DFT results

Formula & Symmetry & System & Theory & Result \\
\hline
La$_2$Ru$_4$BP$_3$ & P4mm, #99 & - & isotropic Eliashberg theory in r²SCAN & superconducting temperature by isotropic Eliashberg theory 1.3 K \\
LiCrSn2Se6 & C2/m & - & r²SCAN+rVV10 & density 5.39 g/cm³; energy above competing phases 15 meV/atom; cohesive energy 3.56 eV/atom \\
Sc$_2$RuRh$_5$C & I4mm, #107 & - & r²SCAN & width of the hyperbolic range of photon energy 0.00 eV; chroma C* 7; lightness L* 75; redness a* -1; yellowness b* -7; least plasma energy over polarisations 4.92 eV \\
Ti$_2$Ir$_2$ZnSn$_2$ & P$\bar{4}$m2, #115 & - & r²SCAN & theoretical Kane energy of the transition across the least direct gap 0.00 eV \\
PbHgF$_4$ & R$\bar{3}$m, #166 & temperature: 300 & PET-OMAD, anharmonic (SCPH), static frequency at 300 K (on a structure that the potential relaxed and DFT didn't) & static frequency of the lowest optical mode at Γ at 300 K by SCPH in a learned potential 47 cm⁻¹ \\
ordered ZrBeGe$_{0.5}$Si$_{0.5}$ & P$\bar{6}$m2, #187 & - & r²SCAN+rVV10 & density 5.65 g/cm³; energy above competing phases -2 meV/atom; cohesive energy 5.54 eV/atom; states at Fermi level 0.10 per eV per atom \\
K$_2$Ba & P6$_3$/mmc, #194 & - & r²SCAN & volume 71.9 Å³/atom \\
Sr2HgUO6 & R-3m & temperature: 300 & Boltzmann equation in r²SCAN & mean lattice thermal conductivity at 300 K by the Boltzmann equation in r2SCAN 6.42 W/(m K); share of the lattice thermal conductivity that is tunnelling between modes at 300 K by the Boltzmann equation in r2SCAN 3 % \\
ordered Sn$_{0.5}$Ge$_{0.5}$F$_2$ & P2$_1$, #4 & - & optB86b-vdW & density 4.51 g/cm³; energy above competing phases 5 meV/atom \\
K2NaAlF6 & Fm-3m & - & r²SCAN & electronic permittivity 1.96 \\
LaPt$_2$Ag$_3$ & P6/mmm, #191 & - & r²SCAN & volume 19.9 Å³/atom \\
Li$_4$BH$_4$Cl$_3$ & P$\bar{4}$3m, #215 & - & a learned potential, harmonic, on a structure that the potential relaxed and DFT didn't & lowest optical phonon at Γ (negative if imaginary) by a learned potential -237 cm⁻¹; highest phonon at Γ without the LO shift by a learned potential 2505 cm⁻¹; lowest phonon among the waves that double the cell (negative if imaginary) by a learned potential -235 cm⁻¹; most imaginary phonon (negative, or 0 if there is none) by a learned potential -237 cm⁻¹; top of the phonon spectrum by a learned potential 2509 cm⁻¹ \\
SrMgGe & Pnma, #62 & - & r²SCAN & electronic permittivity 16.07; lowest optical vibration at Γ 82 cm⁻¹; highest vibration at Γ, with the longitudinal shift 258 cm⁻¹ \\
Ti2AuN & P63/mmc & - & r²SCAN & magnetic moment 0.00 μB/atom \\
BaAuSb & P6$_3$/mmc, #194 & - & r²SCAN+rVV10 & magnetic moment 0.00 μB/atom \\
Li$_3$NdBi$_2$ & P$\bar{3}$m1, #164 & - & r²SCAN+rVV10 & density 6.88 g/cm³; energy above competing phases -23 meV/atom; states at Fermi level 0.03 per eV per atom \\
ThRu2Si2 & I4/mmm & - & PBEsol & resistivity at 300 K 18.8 μΩ cm \\
CaPtGe & Pnma, #62 & - & r²SCAN, from the optical spectrum & plasma energy of the free electrons 4.08 eV \\
ordered TlI$_{0.75}$Br$_{0.25}$ & Pm$\bar{3}$m, #221 & - & HSE06+D3 & theoretical band gap 2.05 eV \\
Na2ThSb2 & P-3m1 & - & r²SCAN+rVV10 & magnetic moment 0.00 μB/atom \\
Tl2SeO3 & C2/m & - & r²SCAN+rVV10 & magnetic moment 0.00 μB/atom \\
Sc$_2$H$_2$S & P$\bar{3}$m1, #164 & - & r²SCAN & resistivity at 300 K of a square wire 8 nm wide in r2SCAN 32.6 μΩ cm \\
RbRuHgAs & P4/nmm, #129 & - & PBEsol & density 7.41 g/cm³; states at Fermi level 0.54 per eV per atom \\
BaCd$_2$As$_2$ & P6$_3$/mmc, #194 & - & r²SCAN+rVV10 & density 6.24 g/cm³; cohesive energy 2.98 eV/atom \\